[hybrid DFT (HSE06)] ZnAsP (I2_12_12_1): computed energy band gap = 1.3 eV
[hybrid DFT (HSE06)] Hf2TiO5 (Cmc21): computed energy band gap = 1.6 eV